formula  symmetry  functional  Ba<sub>2</sub>Mg<sub>2</sub>As<sub>2</sub>O–Ba<sub>2</sub>Mg<sub>2</sub>P<sub>2</sub>O mixing energy (I4/mmm endmembers as reference) [meV atom⁻¹]
Ba2Mg2AsPO  Cmcm  GGA-PBEsol  3.268